{"formula": "LaBrClI", "sg": "Pm", "case": "3 + 3 superlattice", "xc": "DFT-PBEsol", "heat of formation [eV atom⁻¹]": -2.2}
{"formula": "tetragonal scandium selenide ScSe2", "sg": "P4/nmm, No. 129", "xc": "DFT-HSE06", "density of states within about 0.4 eV of the Fermi energy [states/eV per atom]": 0.134}
{"formula": "tetragonal HfFeZn2Ag2 intermetallic", "sg": "P-4m2, No. 115", "case": "2 + 2 superlattice", "xc": "DFT-PBEsol", "speed of sound (longitudinal, polycrystalline) [km/s]": 4.390, "isotropic aggregate VS [km/s]": 2.233, "ΘD (elastic) [K]": 297.6}
{"formula": "tetragonal strontium calcium silver antimonide Sr3CaAg2Sb2", "sg": "P-4m2, No. 115", "xc": "mBEEF", "remark": "doubtful: it includes the strain energy of another functional's geometry", "heat of formation [eV atom⁻¹]": -0.8}
{"formula": "orthorhombic MoWPt2Pd2 intermetallic", "sg": "Pmm2, No. 25", "case": "1 + 1 superlattice", "xc": "DFT-r2SCAN", "W–neighbour distance averaged over the 12 closest atoms [Å]": 2.765}
{"formula": "tetragonal MnCuCo4Sn2 intermetallic", "sg": "P4/mmm, No. 123", "case": "1 + 1 superlattice", "xc": "vdW-DF2", "remark": "doubtful: it relaxed to a cell whose proportions differ from the given one's by over 8%", "density of states within about 0.4 eV of the Fermi energy [states/eV per atom]": 1.099, "spin polarisation in the vicinity of the Fermi level [%]": -14.46, "largest local magnetic moment (spin contribution) [μ_B]": 3.169}
{"formula": "tetragonal AgAu intermetallic", "sg": "P4/mmm, No. 123", "case": "3 + 3 superlattice", "xc": "MACE-MPA-0 (machine-learned potential)", "volume [Å3/atom]": 18}
{"formula": "BeHgSiGeAs4", "sg": "P2", "case": "2 + 2 superlattice", "xc": "DFT-PBEsol", "volume [Å3/atom]": 22}
{"formula": "Ag4InGa", "sg": "Amm2", "case": "1 + 1 superlattice", "xc": "DFT-PBEsol", "heat of formation [eV atom⁻¹]": -0.1}
{"formula": "monoclinic zirconium tungsten selenide ZrWSe4", "sg": "Cm, No. 8", "xc": "r²SCAN+rVV10", "density of states within about 0.4 eV of the Fermi energy [states/eV per atom]": 0.469}
{"formula": "BeMg2SSe2", "sg": "Imm2", "xc": "DFT-HSE06", "volume [Å3/atom]": 22}
{"formula": "rhombohedral zinc cadmium selenide ZnCdSe2", "sg": "R3m, No. 160", "case": "2 + 2 superlattice", "xc": "Stillinger-Weber (force field)", "volume [Å3/atom]": 25}
{"formula": "LaFI2", "case": "sheet", "xc": "DFT-r2SCAN", "electron affinity χ [eV]": 3.6}
{"formula": "cubic V6AlGa intermetallic", "sg": "Pm-3, No. 200", "case": "1 + 1 superlattice", "xc": "DFT-r2SCAN", "remark": "doubtful", "volume [Å3/atom]": 14}
{"formula": "tetragonal Mg2TiVIr2Zn2", "sg": "P-4m2, No. 115", "case": "1 + 1 superlattice", "xc": "DFT (LDA)", "volume [Å3/atom]": 14}
{"formula": "orthorhombic CoAgPtNiAl4", "sg": "Pmmm, No. 47", "case": "1 + 1 superlattice", "xc": "DFT-HSE06", "calculated Eg [eV]": 0.0}
{"formula": "LuOBr", "case": "sheet", "xc": "HISS+SOC", "calculated Eg [eV]": 5.4}
{"formula": "tetragonal Sr3MgSe2S2", "sg": "P4mm, No. 99", "case": "2 + 2 superlattice", "xc": "GLLB-SC", "mh* (harmonic average over directions) [m0]": 0.614}
{"formula": "orthorhombic Mg2SeS", "sg": "Pca2_1, No. 29", "case": "2 + 2 superlattice", "xc": "DFT-PBEsol", "volume [Å3/atom]": 24}
{"formula": "Y3ZrIr2Rh2", "sg": "P4mm", "case": "2 + 2 superlattice", "xc": "DFT-PBEsol", "density of states within about 0.4 eV of the Fermi energy [states/eV per atom]": 0.533}
{"formula": "orthorhombic HfZrCuAgSn4", "sg": "Pmm2, No. 25", "case": "1 + 1 superlattice", "xc": "PET-OMat-S (machine-learned potential)", "ΘD (elastic) [K]": 255.6}
{"formula": "cubic ScAgCuIn intermetallic", "sg": "F-43m, No. 216", "xc": "PET-MAD-S 1.6 (machine-learned potential)", "VRH shear modulus G [GPa]": 32.40, "Hill Young's modulus EH [GPa]": 86.09, "C11 [GPa]": 101.3, "C12 [GPa]": 74.85, "C44 [GPa]": 58.09, "Poisson's ratio (Hill)": 0.329}
{"formula": "orthorhombic CsRbCaMgSb2", "sg": "Pmm2, No. 25", "case": "1 + 1 superlattice", "xc": "DFT-HSE06", "heat of formation [eV atom⁻¹]": -0.8}
{"formula": "TaNbCo8Cu2", "sg": "P-4m2", "case": "1 + 1 superlattice", "xc": "DFT-r2SCAN", "volumetric mass density [g/cm³]": 9.988, "average nearest-neighbor distance [Å]": 2.468, "a [Å]": 4.683, "lattice constant c [Å]": 6.614, "Nb–neighbour distance averaged over the 16 closest atoms [Å]": 2.779, "Ta–neighbour distance averaged over the 16 closest atoms [Å]": 2.770}